Simulation summary

a mean-field microkinetic model on RPBE//rev-vdW-DF2 (worse than guessing on published processes) gives Mo(C6H6)2/SiH3Cl thermal ALD of Mo5Si3 (Mo(C6H6)2 dosed first) on Si-terminated Mo5Si3(110) (doses: 10 Pa for 2 s then 100 Pa for 10 s, with 5 s purges) (remark: this model missed its lab check; the model has no sink for the precursor's carbon, so any that stays limits growth; no growth of Mo5Si3; that may be false, as this functional puts deposition too far uphill) a net Mo growth per cycle at 400 °C of 0.00 atoms/nm² and a net Si growth per cycle at 400 °C of 0.00 atoms/nm².
a mean-field microkinetic model on optB88-vdW//rev-vdW-DF2 (worse than guessing on published processes) predicts that MoBr4/SiH2I2 thermal ALD of MoSi2 on Mo/Si-terminated tetragonal MoSi2(110) (doses: 10 Pa for 2 s then 100 Pa for 10 s, with 5 s purges) (remark: this model missed its lab check; growth from the precursor alone may be false; some by-products' volatility is assumed; no growth of MoSi2; that may be false, as this functional puts deposition too far uphill) has a net Mo growth per cycle at 100 °C of 0.00 atoms/nm², a net Si growth per cycle at 100 °C of 0.00 atoms/nm², a net Mo growth per cycle at 200 °C of 0.00 atoms/nm² and a net Si growth per cycle at 200 °C of 0.00 atoms/nm².
a mean-field microkinetic model on rev-vdW-DF2 (worse than guessing on published processes) gives Mo deposition on Mo(111) by thermal ALD (first pulse Mo((CH3)3CN)2(N(CH3)2)2, second pulse O3) (doses: 10 Pa for 2 s then 100 Pa for 10 s, with 5 s purges) (remark: this model missed its lab check; the growth of metal is probably false, as such processes give oxides; the model has no sink for the precursor's carbon, so any that stays limits growth; saturation is unsure, as dense layers rebuild the surface; no growth of Mo, with solid MoO2 favoured; that may be false, as this functional puts deposition too far uphill) a net Mo growth per cycle at 400 °C of 0.00 atoms/nm².